Simulation summary

[PET-OMat-S (machine-learned potential)] HfNiSi2(100) surface (Pmn21, orthorhombic), t_film = 3.8 Å: surface energy σ = 1.4 J/m2
[GGA-PBE] ordered CdSe0.5Te0.5(11-20) surface (P3m1, trigonal), t_film = 6.7 Å (remark: doubtful: it includes the strain energy of another functional's geometry): surface energy σ = 0.2 J/m2
[LDA] W2MoSi6(001) surface (C222, orthorhombic), t_film = 19.9 Å (remark: doubtful: it includes the strain energy of another functional's geometry): surface energy σ = 2.4 J/m2
[GGA-PBE] InBPSb(11-20) surface (P3m1, trigonal), t_film = 7.9 Å: surface energy σ = 0.4 J/m2
[r²SCAN] GaAl2As3(010) surface (Imm2, orthorhombic), t_film = 12.2 Å: surface energy σ = 0.9 J/m2
[MACE-MPA-0 (machine-learned potential)] rock-salt lanthanum antimonide(001) surface, t_film = 16.1 Å: surface energy σ = 0.5 J/m2
[GGA-PBEsol] GaSb (I-4m2), (100) surface, 8.2 Å film: surface energy σ = 0.5 J/m2
[GGA-PBE] TaVO5(100) surface (Pmn21, orthorhombic), t_film = 9.4 Å: surface energy σ = 0.5 J/m2
[Stillinger-Weber (force field)] sphalerite zinc selenide(110) surface, t_film = 17.9 Å: surface energy σ = 1.0 J/m2 [measured: surface energy 0.6 J/m² ((110) face, fracture energy, fracture experiments)]
[PET-OMAD-S (machine-learned potential)] ReSb4 (P-1), (010) surface, 12.9 Å film: surface energy σ = 0.6 J/m2
[GGA-PBE] MnFe2(0001) surface (P-3m1, trigonal), t_film = 4.9 Å: surface energy σ = 2.5 J/m2
[GGA-PBE] NbW2Mo3(010) surface (Amm2, orthorhombic), t_film = 4.5 Å: surface energy σ = 2.8 J/m2
[LDA] NiCo2Ge2(11-20) surface (P3m1, trigonal), t_film = 5.7 Å: surface energy σ = 1.9 J/m2
[PET-OMAD-S (machine-learned potential)] ordered MgCl1.5Br0.5(11-20) surface (P-6m2, hexagonal), t_film = 6.5 Å: surface energy σ = 0.1 J/m2
[GGA-PBE] SiO2 (R32), (10-10) surface, 4.6 Å film: surface energy σ = 1.1 J/m2 [measured: SiO2 (quartz, P3121): surface energy 1.03 J/m² (single crystal, (10-10) face, fracture surface energy)]
[GGA-PBEsol] GeS (germanium monosulfide) (R3m, rhombohedral), (11-20) face, t_film = 16.9 Å: surface energy σ = 0.4 J/m2
[SevenNet-0 (machine-learned potential)] Mo3Ni(111) surface (Pm-3m, cubic), t_film = 4.4 Å: surface energy σ = 2.0 J/m2
[optB88-vdW] cubic mercury telluride(110) surface (F-43m, cubic), t_film = 7.1 Å (remark: doubtful: it includes the strain energy of another functional's geometry): surface energy σ = 0.3 J/m2
[GGA-PBEsol] Ga2Al3Sb5 (Cm), (11-20) surface, 4.3 Å film: surface energy σ = 0.5 J/m2
[MACE-MPA-0 (machine-learned potential)] ZrPtSi(010) surface (Pnma, orthorhombic), t_film = 3.9 Å: surface energy σ = 2.1 J/m2
[PBEsol+D3] SnGeO4 (I41md), (110) surface, 9.4 Å film (remark: doubtful: it includes the strain energy of another functional's geometry): surface energy σ = 1.3 J/m2
[PET-MAD-S 1.6+D3(BJ) (machine-learned potential)] rock-salt SrO (Fm-3m), (110) surface, 7.2 Å film: surface energy σ = 1.4 J/m2
[LDA] BaSi (barium monosilicide) (Cmcm, orthorhombic), (100) face, t_film = 12.3 Å (remark: doubtful: it includes the strain energy of another functional's geometry): surface energy σ = 0.9 J/m2
[SevenNet-0+D3(BJ) (machine-learned potential)] rutile titanium dioxide(100) surface, t_film = 7.0 Å: surface energy σ = 1.1 J/m2 [measured: TiO2 (rutile, P42/mnm): mean surface energy 2.2 J/m² (surface enthalpy)]